Calculations on S on Si's site next to Sb on Si's site in diamond cubic Si (Fd-3m) (charge 0, C3v symmetry, atom: the defect's S, with 3 Si as neighbours) with RPBE at r²SCAN's lattice yield a local-mode wavenumber in the Einstein approximation (stiffest direction, all other atoms clamped, 64-site cell) of 257 1/cm.